Simulation summary

compound, space group, case, theory, remark, lowest ω_opt(Γ) (< 0 if imaginary) [cm^-1]
HfZrN2, #12, -, PET-OMat-S (machine-learned potential), -, 125.2
In3PAs2, Pmm2, -1% biaxial strain in the (001) plane, PBEsol, -, 38.72
Ti5HfCN5, #156, -, PET-OMAD-S (machine-learned potential), -, 97.03
magnesium silicon phosphide (MgSiP2), #156, at the lattice parameters of MgSiAs2, r²SCAN, -, 103.1
Al2O3, R3m, +1.5% biaxial strain in the (0001) plane, rigid-ion Morse (force field), -, 206.3
AuCu3-type YPt3, -, -, PBEsol, -, 124.0
indium(III) phosphide (InP), -, (001)-plane biaxial strain: +3%, r²SCAN, -, 280.8
Al3P2As, #156, -, MACE-MPA-0+D3(BJ) (machine-learned potential), -, 80.06
Li4BaN2, #141, -, MACE-MPA-0 (machine-learned potential), -, 49.85
ScBiTi2O6, #146, -, SevenNet-l3i5 (machine-learned potential), -, 72.40
gallium(II) sulfide (GaS), -, two-dimensional structure, r²SCAN, doubtful, 57.30
mercuric sulfide (HgS), #154, at the lattice parameters of HgSe, PBE, -, 31.27
Zr2P2ClBr, -, two-dimensional structure, PET-MAD-S 1.6 (machine-learned potential), -, 67.82
Ga2CS, #160, under uniaxial strain of +1% in the [0001] direction, PET-OMat-S (machine-learned potential), -, 95.99
GaAlNP, P3m1, -, PBEsol, -, 109.4
Li2PdGa, #216, -, MACE-MPA-0 (machine-learned potential), -, 138.8
GeSiO4, #65, (001)-plane biaxial strain: +1.6%, rigid-ion Morse (force field), -, 209.0
ErRh3C, Pm-3m, -, SevenNet-l3i5 (machine-learned potential), -, 98.78
InGaS2, -, "two-dimensional structure, at the lattice parameters of InGaSe2", LDA, -, 53.38
In4AsSb3, #38, at the lattice parameters of Ga4AsSb3, PET-OMAD-S (machine-learned potential), -, -39.47
Mg2SSe, #123, under uniaxial strain of +1.5% in the [110] direction, PBE, -, 97.29
TaNb2BiO10, #38, -, PBE, -, 48.06
Ru3Co6Ni5, #156, -, SevenNet-0 (machine-learned potential), -, 26.57
Ga7CCl12, #148, -, PET-MAD-S 1.6 (machine-learned potential), -, -179.5
In2Hf2O7, C2/m, -, MACE-MPA-0+D3(BJ) (machine-learned potential), -, 35.68
SnSSe, -, "two-dimensional structure, biaxially strained in plane by +1.2%", rev-vdW-DF2, -, 125.8
In4Se3S, #156, -, r2SCAN+rVV10, -, 18.23
wurtzite zinc(II) selenide, -, -, PBEsol, -, 51.44
AlB2-type TaB2, P6/mmm, +1.5% biaxial strain in the (0001) plane, LDA, -, 406.8
K2PtC2, #164, under uniaxial strain of +2% in the [11-20] direction, PBE, -, 50.73
hafnium germanate (HfGeO4), #65, at the lattice parameters of TiGeO4, PBE+U, -, -46.57
Sc5NiN6, #164, -, PET-OMat-S (machine-learned potential), -, 34.14